Simulation summary

wurtzite zinc(II) oxide, lead incorporated on the zinc sublattice, charge +1, spin 1/2, about C3v symmetry, nucleus: Zn with 4 O at 1.94 to 2.00 Å, 3.34 Å from the atom with the most spin, mean of 6 alike by DFT-HSE06 (remark: the isotropic part lacks core polarization) -> isotropic hyperfine coupling constant of ⁶⁷Zn -1.46 MHz, Zn-67 anisotropic HFCC A_dip (A∥ = A_iso + 2A_dip) 0.23 MHz